Computed values

α-quartz SiO2(0001) with 9.7 geminal silanols per nm², after 9.7 exchanges per nm² of OH for Cl, one impact of a neutral 50 eV Ar atom, incident along the normal, aimed at a point 0.1 Å from the highest Si atom, on a line that passes 1.31 Å from Cl 1.5 Å above the top and 0.10 Å from Si at the top, slab at 0 K, at the moment of the greatest force on the projectile by PBEsol on r²SCAN geometries (remark: not checked against measurements; one trajectory, not a mean) → potential energy change ΔE_pot from the resting slab and far-off projectile 16.85 eV
fluorinated monoclinic HfO2(-111), with 18.3 F per nm², one impact of a neutral 50 eV Xe atom, incident along the normal, aimed at a point 0.1 Å from the highest Hf atom, on a line that passes 0.54 Å from F 1.8 Å above the top and 0.10 Å from Hf at the top, slab at 0 K, at the moment of the greatest force on the projectile by DFT-r2SCAN (remark: not checked against measurements; one trajectory, not a mean) → potential energy change ΔE_pot from the resting slab and far-off projectile 19.37 eV
Si(100)-(2×1), with one Cl on each dimer atom, one impact of a neutral 50 eV Ar atom, incident at 30° from the normal, on a line that passes 1.64 Å from Cl 1.9 Å above the top and 1.67 Å from Si at the top, slab at 0 K, at the moment of the greatest force on the projectile by r²SCAN+rVV10 on r²SCAN geometries (remark: not checked against measurements; one trajectory, not a mean) → potential energy change ΔE_pot from the resting slab and far-off projectile 22.73 eV
bare MgO(100) surface, one impact of a neutral 15 eV Ar atom, normal incidence, aimed 0.1 Å from the highest atom (O), path passing 0.09 Å from O at the top and 0.10 Å from Mg 2.1 Å below the top, slab at 0 K, at peak force on the projectile by r²SCAN+rVV10 on r²SCAN geometries (remark: not checked against measurements; one trajectory, not a mean) → potential energy change ΔE_pot from the resting slab and far-off projectile 5.95 eV